Computed values

Calculations on CH3C(CH2)OH* on Al/Ru-terminated RuAl(110) with rev-vdW-DF2 (remark: this method missed its lab check on binding energies) yield a harmonic free energy of adsorption at 10 Pa and 200 °C of -0.08 eV, a harmonic free energy of adsorption at 10 Pa and 300 °C of 0.21 eV and a harmonic free energy of adsorption at 10 Pa and 400 °C of 0.49 eV.
With rev-vdW-DF2, we obtain for CO2/Rh(100) (remark: this method missed its lab check on binding energies) a harmonic free energy of adsorption at 10 Pa and 200 °C of 0.73 eV, a harmonic free energy of adsorption at 10 Pa and 300 °C of 0.97 eV and a harmonic free energy of adsorption at 10 Pa and 400 °C of 1.22 eV.
With rev-vdW-DF2, we obtain for Al(C2H5)2Cl adsorbed on Al-terminated θ-CuAl2(001) (remark: this method missed its lab check on binding energies) a harmonic free energy of adsorption at 10 Pa and 200 °C of -0.19 eV, a harmonic free energy of adsorption at 10 Pa and 300 °C of 0.07 eV and a harmonic free energy of adsorption at 10 Pa and 400 °C of 0.33 eV.
With RPBE//rev-vdW-DF2, we obtain for AlHI2 adsorbed on Al-terminated D023-ZrAl3(110) (remark: the same calculation in rev-vdW-DF2 missed its lab check on binding energies) a harmonic free energy of adsorption at 10 Pa and 200 °C of -0.40 eV, a harmonic free energy of adsorption at 10 Pa and 300 °C of -0.13 eV and a harmonic free energy of adsorption at 10 Pa and 400 °C of 0.14 eV.
With r²SCAN+rVV10//rev-vdW-DF2, we obtain for surface-bound AlHI2 on aluminum-terminated Ni2Al3(10-11) (remark: the same calculation in rev-vdW-DF2 missed its lab check on binding energies) a harmonic free energy of adsorption at 10 Pa and 200 °C of -1.48 eV, a harmonic free energy of adsorption at 10 Pa and 300 °C of -1.22 eV and a harmonic free energy of adsorption at 10 Pa and 400 °C of -0.95 eV.
Calculations on atomic Cl adsorbed on Al/Cu-terminated η2-CuAl(001) (axes b < c < a) with rev-vdW-DF2 (remark: this method missed its lab check on binding energies) yield a harmonic free energy of adsorption at 10 Pa and 200 °C of -3.10 eV, a harmonic free energy of adsorption at 10 Pa and 300 °C of -2.90 eV and a harmonic free energy of adsorption at 10 Pa and 400 °C of -2.71 eV.
Calculations on Mo(PhEt)2 adsorbed on Mo(111) (PhEt: ethylbenzene) with rev-vdW-DF2 (remark: this method missed its lab check on binding energies; an adsorbate's ring lies on the surface, and has nearly left its metal; some starts fell apart, so it may be short-lived) yield a harmonic free energy of adsorption at 10 Pa and 200 °C of -1.36 eV, a harmonic free energy of adsorption at 10 Pa and 300 °C of -1.07 eV and a harmonic free energy of adsorption at 10 Pa and 400 °C of -0.78 eV.
Calculations on CH3CH(CH3)OH* on Si/Ti-terminated Ti5Si3(0001) with rev-vdW-DF2 (remark: this method missed its lab check on binding energies; the program warned about an electronic state) yield a harmonic free energy of adsorption at 10 Pa and 200 °C of 0.03 eV, a harmonic free energy of adsorption at 10 Pa and 300 °C of 0.28 eV and a harmonic free energy of adsorption at 10 Pa and 400 °C of 0.52 eV.
Calculations on Ta(CH3O)5* on the N-terminated ε-TaN(10-11) surface with rev-vdW-DF2 (remark: this method missed its lab check on binding energies; some starts fell apart, so it may be short-lived) yield a harmonic free energy of adsorption at 10 Pa and 200 °C of -2.76 eV, a harmonic free energy of adsorption at 10 Pa and 300 °C of -2.39 eV and a harmonic free energy of adsorption at 10 Pa and 400 °C of -2.02 eV.
Calculations on SiH2I2 adsorbed on Sc/Si-terminated ScSi(010) (axes c < a < b) with rev-vdW-DF2 (remark: this method missed its lab check on binding energies; an adsorbate has partly split; some starts fell apart, so it may be short-lived) yield a harmonic free energy of adsorption at 10 Pa and 200 °C of -1.98 eV, a harmonic free energy of adsorption at 10 Pa and 300 °C of -1.72 eV and a harmonic free energy of adsorption at 10 Pa and 400 °C of -1.47 eV.
With r²SCAN+rVV10//rev-vdW-DF2, we obtain for the C(CH3)(SiCl3)CHCHCHCH ring adsorbed on the silicon-terminated (210) face of HfSi (axes ordered b < c < a) (remark: the same calculation in rev-vdW-DF2 missed its lab check on binding energies) a harmonic free energy of adsorption at 10 Pa and 200 °C of 0.17 eV, a harmonic free energy of adsorption at 10 Pa and 300 °C of 0.48 eV and a harmonic free energy of adsorption at 10 Pa and 400 °C of 0.78 eV.
Calculations on Ir(C2H4)2Cp adsorbed on Si-terminated IrSi(011) (axes b < a < c) with optB88-vdW//rev-vdW-DF2 (remark: the same calculation in rev-vdW-DF2 missed its lab check on binding energies) yield a harmonic free energy of adsorption at 10 Pa and 200 °C of -0.12 eV, a harmonic free energy of adsorption at 10 Pa and 300 °C of 0.21 eV and a harmonic free energy of adsorption at 10 Pa and 400 °C of 0.53 eV.
With r²SCAN+rVV10//rev-vdW-DF2, we obtain for Al(acac)I2 adsorbed on Al-terminated NiAl(100) (acac: acetylacetonate) (remark: the same calculation in rev-vdW-DF2 missed its lab check on binding energies) a harmonic free energy of adsorption at 10 Pa and 200 °C of -2.54 eV, a harmonic free energy of adsorption at 10 Pa and 300 °C of -2.22 eV and a harmonic free energy of adsorption at 10 Pa and 400 °C of -1.91 eV.
With rev-vdW-DF2, we obtain for CH3Br adsorbed on the (110) facet of tetragonal-phase MoSi2 terminated by molybdenum and silicon (remark: this method missed its lab check on binding energies) a harmonic free energy of adsorption at 10 Pa and 200 °C of 0.28 eV, a harmonic free energy of adsorption at 10 Pa and 300 °C of 0.50 eV and a harmonic free energy of adsorption at 10 Pa and 400 °C of 0.72 eV.
With r²SCAN+rVV10//rev-vdW-DF2, we obtain for HfI3* on Hf/N-terminated HfN(100) (remark: the same calculation in rev-vdW-DF2 missed its lab check on binding energies) a harmonic free energy of adsorption at 10 Pa and 200 °C of -3.68 eV, a harmonic free energy of adsorption at 10 Pa and 300 °C of -3.39 eV and a harmonic free energy of adsorption at 10 Pa and 400 °C of -3.10 eV.
Calculations on CH3NH2 adsorbed on Si-terminated Mo5Si3(110) with optB88-vdW//rev-vdW-DF2 (remark: the same calculation in rev-vdW-DF2 missed its lab check on binding energies) yield a harmonic free energy of adsorption at 10 Pa and 200 °C of 0.16 eV, a harmonic free energy of adsorption at 10 Pa and 300 °C of 0.41 eV and a harmonic free energy of adsorption at 10 Pa and 400 °C of 0.65 eV.
Calculations on SiH3OC(CH3)(CHC(CH3)(O)) adsorbed on Ni/Si-terminated NiSi(010) (axes b < a < c) with RPBE//rev-vdW-DF2 (remark: the same calculation in rev-vdW-DF2 missed its lab check on binding energies; a lower, chelated state may have been missed) yield a harmonic free energy of adsorption at 10 Pa and 200 °C of 0.60 eV, a harmonic free energy of adsorption at 10 Pa and 300 °C of 0.96 eV and a harmonic free energy of adsorption at 10 Pa and 400 °C of 1.31 eV.
Calculations on MeCpH adsorbed on Ir(100) (MeCpH: 1-methylcyclopentadiene) with rev-vdW-DF2 (remark: this method missed its lab check on binding energies) yield a harmonic free energy of adsorption at 10 Pa and 200 °C of -1.62 eV, a harmonic free energy of adsorption at 10 Pa and 300 °C of -1.31 eV and a harmonic free energy of adsorption at 10 Pa and 400 °C of -1.01 eV.
With RPBE//rev-vdW-DF2, we obtain for iodine adatom on the (111) surface of platinum (remark: the same calculation in rev-vdW-DF2 missed its lab check on binding energies) a harmonic free energy of adsorption at 10 Pa and 200 °C of -1.17 eV, a harmonic free energy of adsorption at 10 Pa and 300 °C of -0.96 eV and a harmonic free energy of adsorption at 10 Pa and 400 °C of -0.75 eV.